Calculated properties

YZnGa in #44 was studied in LDA, where its electronic DOS in a window of about ±0.2 eV centered on the Fermi energy equals 0.641 states/eV per atom.

Within PBEsol, SbTeSe3 in #11 is found to have an electronic DOS in a window of about ±0.2 eV centered on the Fermi energy of 0.350 states/eV per atom.

LaSn in #221 was studied in r2SCAN, where its electronic DOS in a window of about ±0.2 eV centered on the Fermi energy equals 1.289 states/eV per atom and its average Fermi velocity equals 4.030 10⁵ m/s.

HfTe3Se in #40 was studied in PBEsol, where its electronic DOS in a window of about ±0.2 eV centered on the Fermi energy equals 0.256 states/eV per atom, its Voigt–Reuss–Hill shear modulus equals 25.46 GPa, its isotropic Young's modulus in the Voigt–Reuss–Hill (VRH) scheme equals 59.41 GPa, its Poisson's ratio from the Hill-averaged bulk and shear moduli equals 0.167, its v_L (polycrystal) equals 2.921 km/s and its polycrystalline transverse sound velocity equals 1.847 km/s.

Sn2S3Te in #156 was studied in HSE06+D3(BJ), where its electronic DOS in a window of about ±0.2 eV centered on the Fermi energy equals 0.175 states/eV per atom.

Within r2SCAN, La3NiN3 in P4/mmm is found to have an electronic DOS in a window of about ±0.2 eV centered on the Fermi energy of 0.357 states/eV per atom, a Voigt–Reuss–Hill shear modulus of 55.91 GPa, an isotropic Young's modulus in the Voigt–Reuss–Hill (VRH) scheme of 146.1 GPa, an elastic tensor component C11 of 208.2 GPa, an elastic tensor component C12 of 78.55 GPa and an elastic tensor component C13 of 73.00 GPa.

ZrTiSe4 in P2/m (-1% biaxial strain in the (001) plane) was studied in r2SCAN+D3(BJ), where its electronic DOS in a window of about ±0.2 eV centered on the Fermi energy equals 0.098 states/eV per atom, its elastic strain energy equals 1.346 meV atom⁻¹ and its ⟨σ_∥⟩ (tension positive) equals -0.885 GPa.

In2B3N4As in #44 was studied in N12 (remark: doubtful: the k-mesh, or the interpolation on it, may be too coarse), where its electronic DOS in a window of about ±0.2 eV centered on the Fermi energy equals 0.209 states/eV per atom.